| compound | system | theory | remark | transition-state energy referenced to the reactants at infinite separation [eV] | activation barrier from the adsorbed state [eV] | reaction energy from the separated reactants to the adsorbed products [eV] | overall reaction energy, separated reactants to separated products [eV] |
|---|---|---|---|---|---|---|---|
| methylated amorphous SiO2 (a model of SiOCH), with 2.8 Si-CH3 and 1.4 OH per nm² | reaction O-[C4H12NSi]* + Hf(NMe2)4 → O-Hf(NMe2)3* + [C4H12NSi]NMe2 (Hf(NMe2)4 = tetrakis(dimethylamido)hafnium) at a full inhibitor layer of bis(dimethylamino)dimethylsilane (bound by SiMe2(NMe2)2 + H* → SiC4H12N* + C2H7N; 0.7 per nm²), 1.45 nm² cell | HSE06-D3(BJ)//r²SCAN+rVV10 | not checked against measurements; one patch of a glass that a learned potential made; the slab may have a lower form | 1.37 | 2.31 | -0.69 | -0.54 |